First-principles data

MnCuAu2 [Pmmn] by r²SCAN (remark: metallic, and in good metals electrons carry most of the heat) => bulk modulus divided by modulus of rigidity 4.05, longitudinal elastic wave velocity (vl) 3.61 km s⁻¹, shear sound velocity 1.56 km s⁻¹, average speed of sound 1.76 km s⁻¹, Debye temperature (ΘD) 210 K, minimum lattice thermal conductivity κ_min 0.60 W m-1 K-1
Y3Ge3Si2 [P-62m] by r²SCAN (remark: metallic, and in good metals electrons carry most of the heat) => bulk modulus divided by modulus of rigidity 1.60, longitudinal elastic wave velocity (vl) 5.22 km s⁻¹, shear sound velocity 3.05 km s⁻¹, average speed of sound 3.38 km s⁻¹, Debye temperature (ΘD) 366 K, minimum lattice thermal conductivity κ_min 0.83 W m-1 K-1
Na2Mo3Te3O16 [C2] by r²SCAN => bulk modulus divided by modulus of rigidity 1.68, longitudinal elastic wave velocity (vl) 3.62 km s⁻¹, shear sound velocity 2.08 km s⁻¹, average speed of sound 2.31 km s⁻¹, Debye temperature (ΘD) 285 K, minimum lattice thermal conductivity κ_min 0.74 W m-1 K-1
W2CoRh5 [Amm2] by r²SCAN (remark: metallic, and in good metals electrons carry most of the heat) => bulk modulus divided by modulus of rigidity 2.07, longitudinal elastic wave velocity (vl) 5.84 km s⁻¹, shear sound velocity 3.17 km s⁻¹, average speed of sound 3.53 km s⁻¹, Debye temperature (ΘD) 439 K, minimum lattice thermal conductivity κ_min 1.2 W m-1 K-1
SrAgMnTe3 [P21/m] by r²SCAN+rVV10 (remark: metallic, and in good metals electrons carry most of the heat) => bulk modulus divided by modulus of rigidity 3.49, longitudinal elastic wave velocity (vl) 2.85 km s⁻¹, shear sound velocity 1.30 km s⁻¹, average speed of sound 1.46 km s⁻¹, Debye temperature (ΘD) 144 K, minimum lattice thermal conductivity κ_min 0.33 W m-1 K-1
Ti2Rh2Au [P4/mbm] by r²SCAN (remark: metallic, and in good metals electrons carry most of the heat) => bulk modulus divided by modulus of rigidity 3.13, longitudinal elastic wave velocity (vl) 5.02 km s⁻¹, shear sound velocity 2.38 km s⁻¹, average speed of sound 2.67 km s⁻¹, Debye temperature (ΘD) 319 K, minimum lattice thermal conductivity κ_min 0.87 W m-1 K-1
Ba2Pd3InGa4 [P-4m2] by r²SCAN (remark: metallic, and in good metals electrons carry most of the heat) => bulk modulus divided by modulus of rigidity 5.14, longitudinal elastic wave velocity (vl) 3.43 km s⁻¹, shear sound velocity 1.35 km s⁻¹, average speed of sound 1.53 km s⁻¹, Debye temperature (ΘD) 162 K, minimum lattice thermal conductivity κ_min 0.43 W m-1 K-1
PdPtAuAl [P4mm] by r²SCAN (remark: metallic, and in good metals electrons carry most of the heat) => bulk modulus divided by modulus of rigidity 3.51, longitudinal elastic wave velocity (vl) 4.17 km s⁻¹, shear sound velocity 1.90 km s⁻¹, average speed of sound 2.14 km s⁻¹, Debye temperature (ΘD) 257 K, minimum lattice thermal conductivity κ_min 0.72 W m-1 K-1